Simulation summary

DFT (PBE) gives the (001) facet of CoMo2S4 [C2/m, no. 12] (16.1 Å thick layer) a surface formation energy of 1.91 J/m^2. DFT (LDA) predicts that the (001) surface of AlN [Fm-3m] (16.2 Å film) (remark: doubtful: it includes the strain energy of another functional's geometry) has a surface formation energy of 1.74 J/m^2. DFT (PBEsol) predicts that the (010) facet of InAlSc4N6 [Cmmm, no. 65] (6.7 Å thick layer) (remark: doubtful: it includes the strain energy of another functional's geometry) has a surface formation energy of 1.17 J/m^2. DFT (PBEsol) gives the (001) surface of HfOS [P213] (5.7 Å film) a surface formation energy of 1.38 J/m^2. SevenNet-l3i5 (machine-learned potential) predicts that the (010) surface of monoclinic KO3Cl [P21/m] (11.2 Å film) has a surface formation energy of 0.18 J/m^2. rev-vdW-DF2 predicts that the (11-20) surface of AlBN2 [R3m] (8.5 Å film) (remark: doubtful: it includes the strain energy of another functional's geometry) has a surface formation energy of 1.52 J/m^2. DFT (PBEsol) predicts that the (11-20) facet of InBP2 [R3m, no. 160] (3.7 Å thick layer) (remark: doubtful: it includes the strain energy of another functional's geometry) has a surface formation energy of 0.24 J/m^2. DFT (PBEsol) predicts that the (100) facet of MoW2Ge2Si4 [Fmm2, no. 42] (6.9 Å thick layer) has a surface formation energy of 2.27 J/m^2. PET-MAD-S 1.6 (machine-learned potential) predicts that the (001) surface of Mg6SiSn2 [Immm] (7.0 Å film) has a surface formation energy of 0.78 J/m^2. DFT (PBEsol) gives the (010) facet of VNbO5 [Cm, no. 8] (9.3 Å thick layer) a surface formation energy of 0.67 J/m^2. DFT (r2SCAN) predicts that the (001) facet of strontium disilicide [P4_132, no. 213] (4.9 Å thick layer) has a surface formation energy of 0.90 J/m^2. DFT (PBE) predicts that the (11-20) facet of ordered Ta0.5Nb0.5C [P-6m2, no. 187] (4.5 Å thick layer) has a surface formation energy of 2.55 J/m^2. PET-OMat-S (machine-learned potential) predicts that the (100) facet of orthorhombic zinc germanium nitride [Pna2_1, no. 33] (8.2 Å thick layer) has a surface formation energy of 1.50 J/m^2. Experiment gives the (10-10) surface of SiO2 (P3121) a surface energy of 1.03 J/m² (quartz, single crystal, (10-10) face, fracture surface energy). PW91 gives the (10-10) facet of α-quartz silicon dioxide [P3_121, no. 152] (5.7 Å thick layer) (remark: doubtful: it includes the strain energy of another functional's geometry) a surface formation energy of 1.87 J/m^2. DFT (r2SCAN) predicts that the (110) facet of zincblende niobium mononitride [F-43m, no. 216] (6.7 Å thick layer) has a surface formation energy of 0.74 J/m^2. DFT (PBEsol) predicts that the (0001) facet of PbTi3 [P6_3/mmc, no. 194] (7.1 Å thick layer) has a surface formation energy of 1.67 J/m^2. r2SCAN+D3(BJ) predicts that the (11-20) facet of CaFI [P6_3/mmc, no. 194] (8.3 Å thick layer) (remark: doubtful: it includes the strain energy of another functional's geometry) has a surface formation energy of 0.21 J/m^2. DFT (PBE) predicts that the (11-20) facet of delta-tungsten mononitride [P-6m2, no. 187] (8.6 Å thick layer) has a surface formation energy of 1.69 J/m^2. DFT (PBE) gives the (100) facet of ordered Ba0.5Sr0.5F2 [Pmn2_1, no. 31] (8.0 Å thick layer) a surface formation energy of 0.40 J/m^2. DFT (PBEsol) predicts that the (100) facet of MoWAl [I4mm, no. 107] (8.1 Å thick layer) has a surface formation energy of 3.07 J/m^2. PBE+D3(BJ) gives the (11-20) facet of ordered In0.5Al0.5P0.5Sb0.5 [R3m, no. 160] (10.8 Å thick layer) (remark: doubtful: it includes the strain energy of another functional's geometry) a surface formation energy of 0.75 J/m^2. RPBE predicts that the (110) facet of lead(II) chloride [Fm-3m, no. 225] (4.9 Å thick layer) (remark: doubtful: it includes the strain energy of another functional's geometry) has a surface formation energy of -0.02 J/m^2. WC gives the (110) surface of WMoSi4 [Cmme] (7.8 Å film) (remark: doubtful: it includes the strain energy of another functional's geometry) a surface formation energy of 2.70 J/m^2. DFT (PBE) predicts that the (11-20) facet of AlGaO3 [R3c, no. 161] (9.8 Å thick layer) (remark: doubtful: it includes the strain energy of another functional's geometry) has a surface formation energy of 1.57 J/m^2.